Calculated properties

r2SCAN+rVV10 gives the reaction SiMe3(NMe2) → SiMe3* + NMe2* (SiMe3(NMe2) = (dimethylamino)trimethylsilane) on native oxide of tungsten, modeled as amorphous WO₃ with 4.1 OH per nm² (surface cell area 1.46 nm²) (remark: one patch of a glass that a learned potential made) a Bader charge of the reacting W atom at the transition state of 3.01 e, a Bader charge of the reacting O atom at the transition state of -1.21 e, a Bader charge of the reacting Si atom at the transition state of 2.97 e and a Bader charge of the reacting N atom at the transition state of -1.21 e.
r2SCAN+rVV10 predicts that the reaction Hf(NMe2)4 → C8H23HfN4* + H* (by C-H scission; Hf(NMe2)4 = tetrakis(dimethylamido)hafnium) at a full inhibitor layer of diethyl sulfide (bound by Et2S → C2H5S* + C2H5*; 2.7 per nm²) on bare W(110) (1.48 nm² cell) (remark: the inhibitors move aside, over an unknown barrier) has a Bader charge of the reacting W atom at the transition state of 0.24 e, a Bader charge of the reacting C atom at the transition state of 0.17 e and a Bader charge of the reacting H atom at the transition state of -0.19 e.
r2SCAN+rVV10 gives the reaction O-W(NtBu)2(NMe2)* + H2O → O-W(NtBu)2(OH)* + HNMe2 (co-reactant's ligand exchange; following O-H* + W(NtBu)2(NMe2)2 → O-W(NtBu)2(NMe2)* + HNMe2; the grafted W is bonded to one O of the surface) on α-cristobalite SiO₂(101) surface with a single-silanol density of 4.9 nm⁻² (1.63 nm² supercell) a Bader charge of the reacting W atom at the transition state of 2.58 e and a Bader charge of the reacting N atom at the transition state of -1.20 e.